At the HSE06 level, cinnabar-type mercury selenide (at 1 GPa) shows a theoretical smallest valence-to-conduction band gap at the same k-point of 1.359 eV. When HgSe (F-43m) at ambient pressure is measured, the band gap is 0.0 eV (zero-gap material).

At the PBEsol level, Al2B6N5P3 (P3m1) shows a min. optical phonon freq. at Γ (imag. as negative) of 87.69 cm-1, a 589 nm reflectivity of 23.42 %, a RI at 589 nm of 2.875, an extinction coefficient k at 589 nm of 0.046, a RI at 193 nm of 3.041 and an extinction coefficient k at 193 nm of 1.524.

According to MACE-MPA-0 (machine-learned potential), Cd3SSeTe (Imm2) has a formation energy of -0.57 eV/atom.

At the HSE06 level, SnAsSe (Pnna) shows a theoretical bandgap energy of 1.91 eV.

At the PET-OMat-S (machine-learned potential) level, Fe3Si2 (R-3m) ((0001) plane strained biaxially by -0.75%) shows an atomic volume of 12.4 Å^3/atom.

According to WC, Ag2ZnAsSeS3 (Cc) has a DOS within ~0.4 eV of E_F of 0.336 states/eV per atom.

At the r²SCAN level, cubic Hf3N4 (I-43d) (-1.2% uniaxial strain along [111]) shows a directionally averaged hole effective mass (harmonic mean) of 0.541 m_0, an E_strained − E_unstrained of 1.401 meV/atom and a uniaxial stress σ (positive in tension) of -3.541 GPa.

At the MGGAC level, FeMnO3 (P21/m) shows a maximum site-projected spin moment of 3.815 μB.

At the AM05 level, manganese monogermanide (P6/mmm) shows a net magnetization of 0.96 μB/atom. Experiment gives MnGe (B20, P213) a saturation moment per atom of 0.95 μB (in a saturating field, 5 K, approximate; field-induced technical saturation above about 13 T, helimagnet, magnetization curves).

At the PBEsol level, NpAlGa (P6/mmm) shows a net magnetization of 1.17 μB/atom.

According to r²SCAN, Co4CuSe8 (F-43m) has an atomic volume of 18.5 Å^3/atom.

According to PBEsol, Al4Zr2C5 (R-3m) (under uniaxial strain of +1.5% in the [1-100] direction) has a DOS within ~0.4 eV of E_F of 0.175 states/eV per atom, an E_strained − E_unstrained of 2.673 meV/atom and a uniaxial stress σ (positive in tension) of 4.855 GPa.

According to HSE06, Mn2Cl2BrI (Cm) (spin spiral with a rotation angle of 120°) has a theoretical bandgap energy of 3.47 eV.

According to r²SCAN, UFe3B2 (P6/mmm) has a DOS within ~0.2 eV of E_F of 0.445 states/eV per atom.

According to r²SCAN, BaLa2O4 (Cmcm) has an atomic volume of 18.3 Å^3/atom.

At the PET-OMat-S (machine-learned potential) level, TaPt2Al3 (P4/mmm) shows a Hill-averaged shear modulus G_H of 42.17 GPa, an E_VRH of 116.8 GPa, a second-order elastic constant C11 of 207.7 GPa, a second-order elastic constant C12 of 139.8 GPa, a second-order elastic constant C13 of 162.2 GPa and a second-order elastic constant C33 of 187.7 GPa.